Simulation summary

PET-OMAD-S (machine-learned potential) run on In5Al2AsSb6 (R3m, #160) finished: isotropic shear modulus μ (Hill approximation) = 22.74 GPa, Hill Young's modulus EH = 58.54 GPa, elastic modulus C11 = 80.09 GPa, elastic modulus C12 = 28.96 GPa, elastic modulus C13 = 27.59 GPa, elastic modulus C33 = 84.46 GPa
MS0 run on NbWMo2Si8 (P4/mmm) finished: formation enthalpy = -0.25 eV per atom
PET-OMAD-S (machine-learned potential) run on AgCuGa2 (Pmm2) (remark: without LO-TO splitting) finished: highest phonon wavenumber at q = 0 (without LO–TO splitting) = 219 cm-1
HSE06+BSE run on BaZrAs2O8 (C2/m, #12) finished: binding energy E_bind of the lowest momentum-direct exciton = 1.019 eV, E_opt (first bright exciton) = 4.863 eV, n_BSE(589 nm) = 1.861
MACE-MPA-0 (machine-learned potential) run on BaInAlTe4 (P4/nbm, #125) finished: incompressibility = 18 GPa
PET-MAD-S 1.6 (machine-learned potential) run on Na5H3F2 (C2/m) finished: incompressibility = 30 GPa
DFT (r2SCAN) run on TiNbGaC (P-3m1, #164) finished: formation enthalpy = -0.77 eV per atom
hybrid DFT (HSE06) run on Pt3Mg (Cmmm, #65) finished: incompressibility = 207 GPa
SCAN+rVV10 run on WV2C2Si (P63/mmc), on the lattice of WTi2C2Si finished: density of states within about 0.4 eV of the Fermi energy = 0.805 states/eV per atom
BLYP run on Ba2HfZrP4 (P2/m) finished: mean atomic volume = 26.3 Å^3/atom
hybrid DFT (HSE06) run on titanium monosulfide (P63/mmc, #194) finished: density of states within about 0.2 eV of the Fermi energy = 0.350 states/eV per atom, average electron speed at the Fermi level = 3.254 10⁵ m/s
DFT (r2SCAN) run on Pb4Hg3S6Se (R3m), at 1 GPa finished: softest optical mode frequency at q = 0 (negative if unstable) = -29.21 cm-1